crystal  case  theory  remark  result
gas-phase oxidative addition Pt(CH3)2(cod) + Cl2 → Pt(CH3)2(cod)Cl2  cod: 1,5-cyclooctadiene  ωB97M-V//ωB97X-D3(BJ)  this method missed its lab check on activation energies  enthalpy barrier at 298 K with respect to the free reactants on the singlet potential energy surface 103.2 kJ/mol
corundum (Al₂O₃)  point defect Coᵢ, charge +1, spin 1, about S6 symmetry, nucleus: Al with 6 O at 1.83 to 2.03 Å, 2.81 Å from the atom with the most spin, mean of 6 alike  r²SCAN on HSE06 geometries  the isotropic part lacks core polarization  isotropic component of the aluminum-27 hyperfine interaction -0.80 MHz; ²⁷Al dipolar hyperfine coupling b (A∥ = a_iso + 2b) 0.84 MHz